DFT results

We ran DFT (PBEsol) on S1 Se3 Te1 Zn5(11-20) [R3m] (6.0-Å-thick slab) and found that its surface energy per unit area is 0.40 J/m^2. We ran r2SCAN meta-GGA on Ca1 S2 Sn1(001) [P4/nmm] (11.4-Å-thick slab) and found that its surface energy per unit area is 0.13 J/m^2. When zircon gadolinium orthovanadate(100) (7.2-Å-thick slab) is calculated with PET-OMat-S (machine-learned potential), the surface energy per unit area is 0.47 J/m^2. We ran r2SCAN meta-GGA on Li1 Te2 Ti1(10-10) [P-3m1] (10.1-Å-thick slab) and found that its surface energy per unit area is 0.40 J/m^2. When In1 Pd1 Pt1 Zr1(110) [F-43m] (4.6-Å-thick slab) is calculated with HSE06 hybrid DFT (remark: doubtful: it includes the strain energy of another functional's geometry), the surface energy per unit area is 1.37 J/m^2. When Al1 Zn3(11-20) [R-3m] (7.0-Å-thick slab) is calculated with SevenNet-0 (machine-learned potential), the surface energy per unit area is 0.74 J/m^2. We ran HSE06 hybrid DFT on the (100) surface of BaZnBiSb [I4/mmm] (11.3 Å film) (remark: doubtful: it includes the strain energy of another functional's geometry) and found that its surface energy per unit area is 0.55 J/m^2. When the (11-20) surface of Hf3C2 [R-3m] (9.8 Å film) is calculated with r2SCAN+SOC (remark: doubtful: it includes the strain energy of another functional's geometry), the surface energy per unit area is 3.01 J/m^2. We ran MS-PBEl on Ca2 Pd3(100) [P4/mbm] (10.5-Å-thick slab) (remark: doubtful: it includes the strain energy of another functional's geometry) and found that its surface energy per unit area is 0.92 J/m^2. We ran DFT (PBEsol) on Ni1 Pd1 Sn1(010) [P21/m] (9.4-Å-thick slab) and found that its surface energy per unit area is 1.57 J/m^2. When Ba1 Bi1 Cu1(110) [I41md] (10.0-Å-thick slab) is calculated with HSE06 hybrid DFT (remark: doubtful: it includes the strain energy of another functional's geometry), the surface energy per unit area is 0.48 J/m^2. When the (100) surface of BaNiGe [Pnma] (11.7 Å film) is calculated with MS-PBEl (remark: doubtful: it includes the strain energy of another functional's geometry), the surface energy per unit area is 0.65 J/m^2. When Al4 Ni1 Pt2(10-10) [R-3m] (4.8-Å-thick slab) is calculated with vdW-DF3-opt2 (remark: doubtful: it includes the strain energy of another functional's geometry), the surface energy per unit area is 1.76 J/m^2. When Cd2 Hg1 Mg2 Te5(100) [Imm2] (9.2-Å-thick slab) is calculated with DFT (PBEsol), the surface energy per unit area is 0.28 J/m^2. We ran PET-MAD-S 1.6+D3(BJ) (machine-learned potential) on the (010) surface of SrCuInSe3 [P21/m] (6.1 Å film) and found that its surface energy per unit area is 0.79 J/m^2. When the (100) surface of ThRh2B2C [I4/mmm] (5.8 Å film) is calculated with MACE-MPA-0 (machine-learned potential), the surface energy per unit area is 1.93 J/m^2. When Bi1 Ca1(110) [P4/mmm] (5.2-Å-thick slab) is calculated with r2SCAN meta-GGA, the surface energy per unit area is 0.56 J/m^2. When Au2 Ni1 Sb6(11-20) [P-31m] (6.8-Å-thick slab) is calculated with PET-OMat-S (machine-learned potential), the surface energy per unit area is 0.45 J/m^2. When Bi1 Ca1 Cu1(100) [P4/nmm] (11.3-Å-thick slab) is calculated with vdW-DF-cx (remark: doubtful: it includes the strain energy of another functional's geometry), the surface energy per unit area is 0.82 J/m^2. When Ge1 In1 La3(110) [Fmmm] (5.8-Å-thick slab) is calculated with HISS (remark: doubtful: it includes the strain energy of another functional's geometry), the surface energy per unit area is 1.06 J/m^2. We ran EAM (force field) on Cu1 Fe1 Pd2(100) [I4/mmm] (3.9-Å-thick slab) and found that its surface energy per unit area is 1.70 J/m^2. When the (010) surface of CaZnAs [C2/m] (6.3 Å film) is calculated with TM (remark: doubtful: it includes the strain energy of another functional's geometry), the surface energy per unit area is 0.81 J/m^2. When the (10-10) surface of Sc3CoAl3Sn2 [P-62m] (12.0 Å film) is calculated with r2SCAN meta-GGA, the surface energy per unit area is 1.11 J/m^2. When Al4 Ni3 Rh1(110) [P4/mmm] (6.1-Å-thick slab) is calculated with PET-OMat-S (machine-learned potential), the surface energy per unit area is 1.57 J/m^2.